DFT results

* MnFe6 in C2/m, +3% uniaxial strain along [010], other dimensions held: N12 (remark: not the ground state; doubtful) magnetic moment 0.76 μB per atom
* monoclinic Cu2SiS3 in Cc: PET-MAD-S 1.6 (machine-learned potential) formation energy -0.57 eV per atom
* orthorhombic AgCNS in Pnnm, no. 58: PBEsol onset of strong absorption (10 per μm) 3.496 eV, reflectance at 589 nm 16.32 %, refractive index at 589 nm 2.356, extinction coefficient at 589 nm 0.001, refractive index at 193 nm 1.760, extinction coefficient at 193 nm 1.004
* Fe₄CoPd₃ in P4/mmm, no. 123: HISS density of states within about 0.2 eV of the Fermi level 0.281 states/eV per atom, spin polarisation near the Fermi level -32.87 %, largest spin moment on one atom 3.528 μB
* ScMn₂Al₄ in I4/mmm, no. 139: r2SCAN formation energy -0.37 eV per atom
* FePt₃Co₁₂ in P4/mmm, no. 123: MACE-MPA-0 (machine-learned potential) volume 12.0 Å³ per atom
* InAsS₂ in C2/m, no. 12: HSE06 theoretical band gap 1.66 eV
* MgAgAlSe3 in Cm: r2SCAN0 theoretical smallest direct gap 2.899 eV
* FePd₃Au in Cmcm, no. 63, same cell size and shape as FePd₃Cu: r2SCAN density of states within about 0.2 eV of the Fermi level 0.468 states/eV per atom, spin polarisation near the Fermi level -42.75 %, largest spin moment on one atom 3.491 μB
* CSe₂ (carbon diselenide) in P4₂/mnm, no. 136: r2SCAN+rVV10 theoretical smallest direct gap 2.405 eV
* GeClBr in C2/m: rev-vdW-DF2 volume 28.2 Å³ per atom
* Mn₆NiBi₂ in P6̄2m, no. 189, ε_biax = -1% in the (101̄0) plane: HSE06 theoretical band gap 0.00 eV
* Cu2InSn in Pmmn, started as Pmmn: r2SCAN lattice constant a 4.117 Å, lattice constant b 5.031 Å, lattice constant c 7.133 Å, density 8.106 g/cm³, mean distance to the nearest neighbour 2.592 Å, shortest distance from Sn to another atom 2.665 Å
* C₇H₆N₄S in P1̄, no. 2, 1.5 GPa: TASK theoretical band gap 2.27 eV
* Zr₂PtPd in P2₁/m, no. 11: MACE-MPA-0 (machine-learned potential) volume 19.3 Å³ per atom
* AgCd₂GaS₄ in Pmn2₁, no. 31, biaxially strained by -4.5% in the (001) plane, cell otherwise fixed: r2SCAN hole mass (harmonic mean over directions) 0.509 m_e, energy relative to the unstrained cell 47.07 meV/atom, mean in-plane stress, positive in tension -7.496 GPa
* KYFeCl₆ in P312, no. 149: TPSS (remark: doubtful: it includes the strain energy of another functional's geometry) formation energy -1.76 eV per atom
* SbOBr3 in C2/m: r2SCAN+D3(BJ) volume 26.2 Å³ per atom
* BaF₂ (barium fluoride) in P4/nmm, no. 129, uniaxially strained by -1.5% along [110]: LDA theoretical band gap 6.31 eV; vs experimental value: unstrained BaF2 (fluorite, Fm-3m): band gap 10.59 eV (low temperature)
* MgSnZnSe3 in P3m1, on the lattice of CdSnZnSe3: rMS-RPBEl density of states within about 0.2 eV of the Fermi level 0.029 states/eV per atom
* y-yttrium disilicate, +4.5% shear, axes [001] and [010]: HSE06 theoretical band gap 7.05 eV
* Sc₆AsN₅ in P31m, no. 157, ε_biax = +1% in the (0001) plane: mBJ theoretical band gap 2.38 eV
* C6H5NO3 in P21/m, at 1 GPa: LDA electron effective mass 2.14 electron masses
* CuAgIrBr₆ in R3, no. 146, ε_biax = +1.2% in the (0001) plane: LDA density of states within about 0.2 eV of the Fermi level 1.033 states/eV per atom